r²SCAN gives the point defect Si_{Al} in SrTaIr₂Al [#119] (1 in 5) a density of electronic states g(E) within roughly 0.4 eV on either side of the Fermi level of 0.695 states/eV per atom.

HSE06 gives the neutral point defect V_{Mo} (site 1 of 3) in TaMo₃Se₄Te₄ [#8] (24-atom cell) a density of electronic states g(E) within roughly 0.4 eV on either side of the Fermi level of 0.275 states/eV per atom.

LDA gives MoAl [#129] a density of electronic states g(E) within roughly 0.4 eV on either side of the Fermi level of 0.525 states/eV per atom.

v2-sregTM gives the neutral point defect Ni_{Al} (next to 11 Al and 1 Ni) in NiAl₈ [#139] (27-atom cell) a density of electronic states g(E) within roughly 0.4 eV on either side of the Fermi level of 0.438 states/eV per atom.

rVV10 predicts that SnPtSe₄ [#164] has a density of electronic states g(E) within roughly 0.4 eV on either side of the Fermi level of 0.215 states/eV per atom.

LDA predicts that V3Mo8 [C2/m] has a density of electronic states g(E) within roughly 0.4 eV on either side of the Fermi level of 0.585 states/eV per atom.

HSE06 predicts that the neutral point defect Mgᵢ in MgAg₅Zn [#123] (28-atom cell) has a density of electronic states g(E) within roughly 0.4 eV on either side of the Fermi level of 0.258 states/eV per atom.

PBEsol gives the neutral point defect V_{Ga} in Ti₂GaGe₃ [#38] (54-atom cell) a density of electronic states g(E) within roughly 0.4 eV on either side of the Fermi level of 0.400 states/eV per atom.

HSE03 gives ErCoGa₅ [#123] a density of electronic states g(E) within roughly 0.4 eV on either side of the Fermi level of 0.553 states/eV per atom, a spin polarization near E_F of -57.28 % and a maximum site-projected spin moment of 2.550 Bohr magnetons.

r²SCAN gives the neutral point defect Bᵢ in ZrMnRh₂ [#123] (32-atom cell) (remark: not the ground state) a density of electronic states g(E) within roughly 0.4 eV on either side of the Fermi level of 0.308 states/eV per atom, a spin polarization near E_F of -47.62 %, a total spin magnetic moment of the cell of 35.93 Bohr magnetons and a maximum site-projected spin moment of 4.153 Bohr magnetons.

TM gives Ir13AuRh2 [C2] (far pair) a density of electronic states g(E) within roughly 0.4 eV on either side of the Fermi level of 0.994 states/eV per atom.

r2SCAN-L predicts that the point defect Li_{Ir} in A15 Cr₃Ir (1 in 8) has a density of electronic states g(E) within roughly 0.4 eV on either side of the Fermi level of 1.265 states/eV per atom.